amorphous indium gallium zinc oxide with an atomic ratio of In:Ga:Zn = 2:3:1, Ga atom (bonded to 6 O; 3.79 Å from the defect) at an O vacancy holding one H (charge -1; as H on metal; the missing O was bonded to 2 In and 1 Ga; nearest metals Ga at 1.8 Å, In at 2.2 Å, In at 2.2 Å, Ga at 3.4 Å and In at 3.5 Å) by LAK on r2SCAN geometries (remark: such values missed their lab check; a learned potential made the glass; it may ionize in a larger cell; metals trap two of the electrons, and in HSE06 such forms are almost never as stable as charge +1; includes a lasting rearrangement of the glass) => quadrupole coupling C_Q of ⁷¹Ga 9.2 MHz
amorphous indium gallium zinc oxide with an atomic ratio of In:Ga:Zn = 4:2:3, Ga atom (bonded to 4 O at 1.81 to 1.92 Å) (the higher in coupling of 2 such), defect-free quenched configuration #4 by LAK on r2SCAN geometries (remark: such values missed their lab check; a learned potential made the glass) => quadrupole coupling C_Q of ⁷¹Ga 20.4 MHz
amorphous InGaZnO4 generated with a cooling rate of 270 K/ps, Ga atom (bonded to 4 O; 2.74 Å from the defect) at an O vacancy holding one H (charge +1; as H on metal; the missing O was bonded to 2 In and 2 Zn; nearest metals Zn at 1.8 Å, Zn at 1.8 Å, In at 2.6 Å, In at 2.7 Å and Ga at 2.8 Å) by r2SCAN meta-GGA (remark: such values missed their lab check; a learned potential made the glass) => quadrupole coupling C_Q of ⁷¹Ga -11.9 MHz, field-gradient asymmetry η 0.52
a-InGaO (In:Ga = 1:5), Ga atom (bonded to 5 O and 1 H; to 5 O without the defect; 2.03 Å from the defect) at interstitial H (charge -1; as H on metal; nearest metals Ga at 1.6 Å, Ga at 2.0 Å, Ga at 2.4 Å, In at 3.1 Å and Ga at 3.2 Å) by HSE06 on r2SCAN geometries (remark: such values missed their lab check; a learned potential made the glass; usually not the lowest form at this charge; the sign means little, as η is near 1) => quadrupole coupling C_Q of ⁷¹Ga 13.0 MHz
amorphous In-Ga-Zn oxide (In:Ga:Zn = 1:1:2), Ga atom (bonded to 4 O; 3.00 Å from the defect) at an O vacancy (charge +2; the missing O was bonded to 1 In and 2 Ga; nearest metals In at 2.2 Å, Ga at 3.0 Å, Ga at 3.0 Å, Zn at 3.1 Å and Ga at 3.4 Å) by HSE06 on r2SCAN geometries (remark: such values missed their lab check; a learned potential made the glass) => quadrupole coupling C_Q of ⁷¹Ga 26.1 MHz
a-InGaO (In:Ga = 3:1), Ga atom (bonded to 6 O; to 5 O without the defect; 3.95 Å from the defect) at an O vacancy holding one H (charge -1; as H on metal; the missing O was bonded to 3 In and 1 Ga; nearest metals Ga at 1.3 Å, In at 1.7 Å, In at 2.6 Å, In at 2.6 Å and In at 3.7 Å) by r2SCAN meta-GGA (remark: such values missed their lab check; a learned potential made the glass; metals trap two of the electrons, and in HSE06 such forms are almost never as stable as charge +1) => quadrupole coupling C_Q of ⁷¹Ga -4.5 MHz, field-gradient asymmetry η 0.36
amorphous indium gallium zinc oxide with an atomic ratio of In:Ga:Zn = 1:4:1, Ga atom (bonded to 5 O at 1.84 to 2.03 Å), defect-free quenched configuration #1 by LAK on r2SCAN geometries (remark: such values missed their lab check; a learned potential made the glass) => quadrupole coupling C_Q of ⁷¹Ga -20.6 MHz
amorphous indium gallium zinc oxide with an atomic ratio of In:Ga:Zn = 2:1:1, Ga atom (with a share of the trapped electrons; neighbours O at 1.82, 1.85 and 1.89 Å; nearest metal In at 2.89 Å; 1.63 Å from the defect) at an O vacancy (charge 0; the missing O was bonded to 2 In and 1 Ga; nearest metals Ga at 1.6 Å, In at 1.7 Å, In at 2.2 Å, Zn at 3.8 Å and In at 3.9 Å) by r2SCAN meta-GGA (remark: such values missed their lab check; a learned potential made the glass) => quadrupole coupling C_Q of ⁷¹Ga 16.3 MHz, field-gradient asymmetry η 0.67
amorphous indium gallium zinc oxide with an atomic ratio of In:Ga:Zn = 2:2:1, Ga atom (bonded to 5 O at 1.83 to 2.19 Å), defect-free quenched configuration #4 by r2SCAN with semicore states (remark: such values missed their lab check; a learned potential made the glass; the sign means little, as η is near 1) => quadrupole coupling C_Q of ⁷¹Ga -12.8 MHz
amorphous form of Ga2O3, Ga atom (with a share of the trapped electrons; neighbours O at 1.91, 1.93 and 2.10 Å; nearest metal Ga at 2.48 Å; 3.69 Å from the defect) at interstitial H (charge -1; as a hydroxyl; nearest metals Ga at 2.4 Å, Ga at 2.7 Å, Ga at 3.6 Å, Ga at 3.7 Å and Ga at 3.7 Å) by LAK on r2SCAN geometries (remark: such values missed their lab check; a learned potential made the glass; metals trap two of the electrons, and in HSE06 such forms are almost never as stable as charge +1) => quadrupole coupling C_Q of ⁷¹Ga -37.2 MHz, field-gradient asymmetry η 0.43
amorphous indium gallium zinc oxide with an atomic ratio of In:Ga:Zn = 2:1:3, Ga atom (bonded to 5 O; to 4 O without the defect; 3.25 Å from the defect) at interstitial H (charge +1; as a hydroxyl; nearest metals Zn at 2.5 Å, Zn at 2.5 Å, In at 2.7 Å, Zn at 2.7 Å and In at 3.0 Å) by r2SCAN meta-GGA (remark: such values missed their lab check; a learned potential made the glass; the sign means little, as η is near 1) => quadrupole coupling C_Q of ⁷¹Ga 12.4 MHz, field-gradient asymmetry η 0.97
a-InGaO (In:Ga = 1:2), Ga atom (bonded to 5 O; to 6 O without the defect; 2.42 Å from the defect) at an O vacancy holding one H (charge +1; as H on metal; the missing O was bonded to 1 In and 3 Ga; nearest metals Ga at 2.1 Å, Ga at 2.1 Å, In at 2.2 Å, Ga at 2.4 Å and Ga at 3.2 Å) by HSE06 on r2SCAN geometries (remark: such values missed their lab check; a learned potential made the glass) => quadrupole coupling C_Q of ⁷¹Ga -20.2 MHz
amorphous indium gallium zinc oxide with an atomic ratio of In:Ga:Zn = 10:1:1, Ga atom (bonded to 5 O; to 4 O without the defect; 3.84 Å from the defect) at interstitial H (charge -1; as H on metal; nearest metals In at 1.8 Å, In at 2.1 Å, In at 2.8 Å, In at 2.8 Å and In at 2.8 Å) by LAK on r2SCAN geometries (remark: such values missed their lab check; a learned potential made the glass; usually not the lowest form at this charge) => quadrupole coupling C_Q of ⁷¹Ga -13.2 MHz
a-GaZnO (Ga:Zn = 2:1), Ga atom (bonded to 6 O at 1.90 to 2.20 Å), defect-free quenched configuration #2 by LAK on r2SCAN geometries (remark: such values missed their lab check; a learned potential made the glass) => quadrupole coupling C_Q of ⁷¹Ga -18.2 MHz
a-InGaO (In:Ga = 2:1), Ga atom (bonded to 4 O at 1.81 to 1.88 Å) (the higher in coupling of 2 such), defect-free quenched configuration #2 by HSE06 on r2SCAN geometries (remark: such values missed their lab check; a learned potential made the glass) => quadrupole coupling C_Q of ⁷¹Ga 31.4 MHz
a-InGaO (In:Ga = 1:1), Ga atom (bonded to 4 O; 3.29 Å from the defect) at interstitial H (charge +1; as a hydroxyl; nearest metals In at 2.7 Å, In at 2.7 Å, In at 2.9 Å, Ga at 2.9 Å and In at 3.0 Å) by r2SCAN meta-GGA (remark: such values missed their lab check; a learned potential made the glass) => quadrupole coupling C_Q of ⁷¹Ga -15.8 MHz, field-gradient asymmetry η 0.36
amorphous Ga-Zn oxide (Ga:Zn = 1:1), Ga atom (bonded to 5 O at 1.87 to 2.00 Å), defect-free, quenched sample 2 by r2SCAN with semicore states (remark: such values missed their lab check; a learned potential made the glass) => quadrupole coupling C_Q of ⁷¹Ga 19.9 MHz
amorphous In-Ga-Zn oxide (In:Ga:Zn = 1:2:1), Ga atom (bonded to 5 O; 3.74 Å from the defect) at interstitial H (charge +1; as a hydroxyl; nearest metals Zn at 2.5 Å, Zn at 2.5 Å, Zn at 2.5 Å, Ga at 3.2 Å and Ga at 3.2 Å) by HSE06 on r2SCAN geometries (remark: such values missed their lab check; a learned potential made the glass) => quadrupole coupling C_Q of ⁷¹Ga 10.1 MHz
amorphous indium gallium zinc oxide with an atomic ratio of In:Ga:Zn = 3:1:2, Ga atom (bonded to 4 O at 1.80 to 1.88 Å), defect-free quenched configuration #5 by r2SCAN meta-GGA (remark: such values missed their lab check; a learned potential made the glass) => quadrupole coupling C_Q of ⁷¹Ga 15.5 MHz, field-gradient asymmetry η 0.67
amorphous indium gallium zinc oxide with an atomic ratio of In:Ga:Zn = 1:3:2, Ga atom (bonded to 4 O; 3.94 Å from the defect) at an O vacancy (charge +2; the missing O was bonded to 1 In, 1 Ga and 1 Zn; nearest metals Zn at 1.7 Å, Ga at 2.0 Å, In at 2.3 Å, Ga at 2.6 Å and Ga at 2.8 Å) by LAK on r2SCAN geometries (remark: such values missed their lab check; a learned potential made the glass) => quadrupole coupling C_Q of ⁷¹Ga -14.9 MHz